Calculated properties

HSE06 gives orthorhombic Mo$_{4}$W$_{3}$Ta (Immm, #71) (remark: doubtful: it includes the strain energy of another functional's geometry) a formation energy of -0.06 eV/atom.
PET-OMAD-S (machine-learned potential) gives hexagonal Zn$_{2}$Ag$_{3}$La (P6$_{3}$/mmc, #194) a formation energy of -0.18 eV/atom.
HSE06 predicts that monoclinic Sn$_{4}$NiIr$_{7}$ (C2/m, #12) (remark: doubtful: it includes the strain energy of another functional's geometry) has a formation energy of -0.12 eV/atom.
PBEsol gives tetragonal In$_{2}$ZnZr$_{3}$ (P4/mmm, #123) a formation energy of -0.36 eV/atom.